F<sub>6</sub>Mn<sub>3</sub>S<sub>2</sub>Si in C2 by r²SCAN+U => mean on site force constant (Mn) 101 N/m, mean on site force constant (Si) 594 N/m, mean on site force constant (S) 137 N/m, mean on site force constant (F) 174 N/m
SSe<sub>2</sub>Y<sub>2</sub> in Immm by r²SCAN+rVV10 (remark: without LO-TO splitting) => highest zone-center phonon 272 cm-1